First-principles data

Compound, System, Method, Remark, "Adsorption energy for molecular (undissociated) adsorption, negative if favorable [eV]"
a-SiO2 slab with 4.1 surface OH per nm², "WF6 adsorbed, supercell area of 1.45 nm²", ωB97M-V//r²SCAN+rVV10, not checked against measurements; one patch of a glass that a learned potential made; the slab has a lower form, -0.55
bare TiN(100), "pyridine adsorbed, 1.16 nm² cell", r²SCAN+rVV10, not checked against measurements, -1.34